Computed values

According to r2SCAN0, Hg1 Mg1 P4 Pb1 Si1 (I-4) has an energy of mixing from MgHgSi2P4 and MgHgPb2P4 in the I-4 structure of 2.898 meV/atom.